[r²SCAN] CFe6Ga2 (P4/mmm): imaginary dielectric function ε2 (interband only) at 0.5 eV = 45, imaginary dielectric function ε2 (interband only) at 0.75 eV = 44, imaginary dielectric function ε2 (interband only) at 1 eV = 38, imaginary dielectric function ε2 (interband only) at 1.25 eV = 32, imaginary dielectric function ε2 (interband only) at 1.5 eV = 23, imaginary dielectric function ε2 (interband only) at 2 eV = 20
[r2SCAN+rVV10] C15H14Br2N2O3 (P-1): V/N = 10.6 Å³/atom
[r2SCAN+rVV10] Cs2MgS2 (Ibam): hole effective mass along b = 1.3 m₀, hole effective mass along [001] = 1.6 m₀, hole effective mass along [100] = 2.8 m₀
[r²SCAN] CaRh6Ge3Sb (P-6m2): partial DOS of Ca 3d states at EF per eV and Ca atom = 0.15, partial DOS of Rh 4d states at EF per eV and Rh atom = 0.39, partial DOS of Ge 4s states at EF per eV and Ge atom = 0.037, partial DOS of Ge 4p states at EF per eV and Ge atom = 0.16, partial DOS of Sb 5s states at EF per eV and Sb atom = 0.079, partial DOS of Sb 5p states at EF per eV and Sb atom = 0.13
[r²SCAN] Ti2Ru5AlB2 (P4/mbm): rigidity modulus = 136 GPa, modulus of elasticity = 347 GPa, Poisson ratio = 0.27, ρ = 8.68 g/cm³, modulus of hydrostatic compression = 257 GPa, universal anisotropic index = 0.06
[r²SCAN] Ag2FO3V (P21/c): 4d-projected electron count per Ag site in the occupied bands = 9.9, band center ε_4d − E_VBM of occupied Ag states = -1.70 eV, 3d-projected electron count per V site in the occupied bands = 2.9, band center ε_3d − E_VBM of occupied V states = -4.24 eV, 2p-projected electron count per O site in the occupied bands = 4.8, band center ε_2p − E_VBM of occupied O states = -3.62 eV
[r²SCAN] B2MnMo2 (P4/mbm): bulk modulus B0 = 277 GPa
[HSE] C14H15AlBCl4NO2 (P-1): calculated min. direct gap = 4.08 eV, calculated band gap with SOC = 4.01 eV
[HSE] CoO5RuSr (C2/c): maximum absolute local magnetic moment on Co (atomic-sphere integration) = 2.84 Bohr magnetons, maximum absolute local magnetic moment on Ru (atomic-sphere integration) = 1.58 Bohr magnetons, maximum absolute local magnetic moment on O (atomic-sphere integration) = 0.22 Bohr magnetons
[r²SCAN] As2CaRh (Pnma): unscreened plasma energy of the conduction electrons = 3.05 eV, lowest principal unscreened plasma frequency = 1.29 eV, position of the lowest plasmon resonance = 16.46 eV, total solar absorptance of an opaque surface = 53 %, daylight transmission at 10 nm thickness = 26 %, bandwidth of hyperbolic dispersion = 0.02 eV
[r2SCAN+rVV10] Cu3LaTe3 (R-3): shortest Cu–Te bond length = 2.58 Å, shortest La–Te bond length = 3.18 Å
[r2SCAN+rVV10] BaOsO4Br (C2/m): average net Bader charge per Ba atom = 1.67 e, average net Bader charge per Os atom = 2.60 e, average net Bader charge per O atom = -0.89 e, average net Bader charge per Br atom = -0.70 e
[r2SCAN+rVV10] C30H28O4S4 (P-1): energy separation ΔE to the next valence band = 0.00 eV
[r²SCAN] CoIr4 (R-3m): elastic stiffness constant C11 = 666 GPa, elastic stiffness constant C12 = 199 GPa, elastic stiffness constant C13 = 166 GPa, elastic stiffness constant C33 = 637 GPa, elastic stiffness constant C44 = 169 GPa, elastic stiffness constant C14 = -41.7 GPa
[r2SCAN+rVV10 shifted to the HSE06 gap] SSb2Se2 (R3m): calculated offset of the absorption onset above the band gap = 0.23 eV, direct-transition absorption onset at α = 10 × 10⁴ cm⁻¹ = 1.39 eV, direct optical absorption coefficient α at λ = 589 nm = 50 per μm, ideal solar cell efficiency for a 0.5 μm thick absorber with direct absorption only = 20.1 %
[r²SCAN] AgAl2Zn3 (Pmc21): intraband plasma frequency = 7.04 eV, rms band velocity at the Fermi level = 10.3 ×10⁵ m/s, ρλ = 11.2 ×10⁻¹⁶ Ω m², minimum plasma energy ħω_p = 4.91 eV, maximum plasma frequency = 8.23 eV, resistivity × MFP along the best axis = 8.72 ×10⁻¹⁶ Ω m²
[r²SCAN] P2Pd5Sr2 (P4/mmm): partial DOS of Sr 4d states at EF per eV and Sr atom = 0.25, partial DOS of Pd 4d states at EF per eV and Pd atom = 0.25, partial DOS of P 3p states at EF per eV and P atom = 0.37
[r²SCAN] Al3LaPd2 (Cmcm): Vzz(La) = -10.9 ×10²¹ V/m², asymmetry parameter η of the La EFG tensor = 0.61, La quadrupolar coupling constant CQ (absolute value) = 54.2 MHz, highest zero-field quadrupole resonance frequency of the La nuclei = 11.2 MHz, Vzz(Pd) = -5.37 ×10²¹ V/m², asymmetry parameter η of the Pd EFG tensor = 0.01
[r2SCAN+U] NiO11P4 (P21/c): mean Bader atomic volume of nickel = 8.7 Å³, mean Bader atomic volume of phosphorus = 2.9 Å³, mean Bader atomic volume of oxygen = 16.0 Å³
[r²SCAN] Ba3Bi2F12 (P1): distance to the convex hull = 68 meV atom⁻¹, cohesive energy (E_coh) = 4.67 eV per atom, ρ = 6.03 g/cm³, formation energy with SOC = -3.355 eV per atom
[r2SCAN+U+rVV10] Rb2MnI6 (Fm-3m): dip position in the reflection spectrum = 700 nm, reflectance R(λ_dip) = 3 %
[r2SCAN+rVV10] Gd2PoS2 (P-3m1): antiferromagnetic transition temperature = 7.1 K, T_ord (mean field) = 12 K, ΘCW = -17 K, magnon band width = 1.1 meV, maximum magnon velocity = 0.60 km/s, smallest spin wave velocity = 0.29 km/s
[r2SCAN+rVV10] C26H22N4O4 (P-1): distance to the convex hull = 224 meV atom⁻¹, cohesive energy (E_coh) = 5.17 eV per atom, ρ = 1.43 g/cm³
[r2SCAN+rVV10 shifted to the HSE06 gap] CsLiS2Sn (C2/m): static refractive index n(0) = 2.31, ε∞ = 5.33, real part of the complex refractive index at 589 nm = 2.51, zero-frequency electronic birefringence Δn(0) = 0.319, birefringence value (Δn) at λ = 589 nm = 0.492, direct-transition absorption onset at α = 1 × 10⁴ cm⁻¹ = 2.72 eV
[r²SCAN] Al5Ga6Mg (C2/m): elastic stiffness constant C11 = 85.7 GPa, elastic stiffness constant C12 = 55.3 GPa, elastic stiffness constant C13 = 60.2 GPa, elastic stiffness constant C22 = 89.7 GPa, elastic stiffness constant C23 = 62.4 GPa, elastic stiffness constant C33 = 85.8 GPa
[r2SCAN+rVV10] As14Sr3 (P21/c): mean Bader atomic volume of strontium = 20.8 Å³, mean Bader atomic volume of arsenic = 27.2 Å³
[r2SCAN+rVV10] CuScTe2 (P3m1): mean Bader atomic volume of copper = 15.8 Å³, mean Bader atomic volume of scandium = 12.0 Å³, mean Bader atomic volume of tellurium = 37.3 Å³
[r²SCAN] PtSc2Sn (P21/m): ρλ along the worst axis = 91.8 ×10⁻¹⁶ Ω m²
[r²SCAN] AlIn5La (P4/mmm): unscreened plasma energy of the conduction electrons = 6.26 eV, lowest principal unscreened plasma frequency = 6.04 eV, position of the lowest plasmon resonance = 11.71 eV, −ε1/ε2 at 633 nm = 0.89, total solar absorptance of an opaque surface = 25 %, daylight transmission at 10 nm thickness = 23 %
[r2SCAN+rVV10] BaAgPuS3 (Cmcm): Pu spin moment magnitude (with SOC) = 4.58 Bohr magnetons, total spin magnetic moment with spin-orbit coupling = 4.86 μB per formula unit
[HSE] Li3MnH7 (Cm): calculated energy gap = 2.82 eV
[HSE] F6MgMn2 (R-3): calculated energy gap = 5.03 eV